Ga2Al2N3As [Pm], -1% uniaxial strain along [100] by PBEsol => longest Al–X distance (X = first-shell neighbor) 2.016 Å, average transverse strain 0.231 %
ordered Ga₀.₅In₀.₅N [Pmn2₁, No. 31], Pm order with 50% unlike pairs by revPBE (remark: doubtful: it includes the strain energy of another functional's geometry) => relative energy E_rel (reference: P3m1 ordering) -18.16 meV atom⁻¹
AlPO₄ [P6₃mc, No. 186] by HSE06@PBE => calculated minimum direct energy gap 7.098 eV
SnGe [P63mc], +1.6% uniaxial strain along [11-20], other dimensions held by PBE => lowest optical phonon frequency at Γ (imaginary shown as negative) 37.82 cm⁻¹
Ge4SSe2Te [Pm], +1.5% uniaxial strain along [010] by LDA (remark: doubtful) => average electron effective mass 0.27 mₑ
CdIn₂SiO₆ [P4/mmm, No. 123] by MACE-MPA-0 (machine-learned potential) (remark: without LO-TO splitting) => ω_max(Γ) 952 cm⁻¹
B1 SiC, +3% biaxial strain in the (001) plane by PBEsol => crystal density 3.903 g/cm3, avg. NN distance rNN 1.973 Å, min. C–1NN distance 1.973 Å, longest C–X distance (X = first-shell neighbor) 2.079 Å, out-of-plane strain ε⊥ for the (001) orientation -2.234 %; vs measured: unstrained SiC (α, P63mc): density 3.15 g/cm³ (single crystal, whisker)
Au₂In [P6₃/mmc, No. 194] by LAK (remark: doubtful: it includes the strain energy of another functional's geometry) => enthalpy of formation -0.09 eV atom⁻¹